Computed values

[PBE0-D3(BJ)/SMD//B3LYP-D4 with no outer waters] aqueous equilibrium [Au(H2O)2]⁺ + S2O3²⁻ ⇌ [Au(S2O3)(H2O)]⁻ + H2O, ligand, in any protonation state: thiosulfate (remark: the same calculation in ωB97M-V/SMD missed its lab check; the method's mean absolute error on like measurements is 8.8 log units): log10 of the association constant at 25 °C = 28.4
[RPBE] MnP-type NiSi (Pnma), Zr on Ni's site (remark: not checked against measurements): lowest eigenvalue of the elastic dipole tensor (positive for lattice expansion) = 14.1 eV, P_2, elastic dipole tensor eigenvalue with P_1 ≤ P_2 ≤ P_3 (positive for expansion) = 15.4 eV, maximum eigenvalue of the elastic dipole tensor P_ij (positive = expansive) = 18.5 eV
[r²SCAN+rVV10] α-cristobalite SiO2(101) surface with 4.9 single silanols/nm², etch step (*O)3Hf(OH) + HF(g) → (*O)3HfF + H2O(g) (HF replacing OH; Hf in place of the reacting Si atom), 1.63 nm² surface cell (remark: this method missed its lab check on barriers; a barrierless path may exist; a higher saddle may lie on the way; the saddle covers only a later part of the step; the saddle covers only part of the step): activation energy of the reverse reaction starting from the adsorbed products = 0.05 eV
[detailed balance with unit sticking on r²SCAN+rVV10//rev-vdW-DF2] adsorbed AlH2(acac) on the mixed Al/Co-terminated CoAl(110) surface, acac: acetylacetonate (remark: the same calculation in rev-vdW-DF2 missed its lab check on binding energies; some starts fell apart, so it may be short-lived; the slab's lower magnetic state isn't used): log10 k_des (s⁻¹) at 200 °C = -24.3, log10 k_des (s⁻¹) at 300 °C = -17.0, log10 k_des (s⁻¹) at 400 °C = -11.8
[r²SCAN+rVV10] AlMeCl2 adsorbed on fluorinated α-Al2O3(0001), with 15.3 bridging F per nm², undissociated, 0.73 molecules/nm²: shortest non-bonded adsorbate Al to surface F distance = 2.75 Å, largest Δr(Al–Cl) upon adsorption = 0.009 Å, largest Δr(C–H) upon adsorption = 0.001 Å, largest Δr(Al–C) upon adsorption = 0.001 Å
[HSE06 on r²SCAN+rVV10 geometries] anatase-type TiO2 containing 1 interstitial H and 1 Ti-site Al for every 16 formula units, lowest in energy of the arrangements tried, cell shape and volume relaxed (remark: the same calculation in r2SCAN+rVV10 missed its lab check; the rutile cell can't hold a distortion that may lower it; these methods wrongly put other TiO2 phases below rutile): energy relative to rutile = -75.2 meV per formula unit
[r²SCAN on r²SCAN+rVV10 geometries] clean hexagonal La2O3(0001), C atom (in CH3O; bonded to 3 H and O, and to La of the surface) of reacted MeOH (split into CH3O (on La) and H (on La and O)), at a coverage of 0.83/nm² (remark: other products may be lower): ground-state partial charge on C from Bader analysis = 0.58 e
[r²SCAN+rVV10] atomic O adsorbed on hydroxylated tetragonal SrTiO3(001), SrO-ended, with 3.3 OH that bridge two Sr and 3.3 lattice OH per nm², surface coverage 0.83 /nm² (remark: the real surface's reconstruction is left out; the surface is metastable, as it has a lower form; a bond of the surface opens): shortest adsorbate–surface O–Sr distance = 2.45 Å, shortest adsorbate O–surface O bond length = 1.48 Å